First-principles data

When orthorhombic TaVP4 (space group Pmc21) is calculated with r²SCAN (remark: the magnetic order is undecided), the net spin moment is 0.17 μ_B/atom.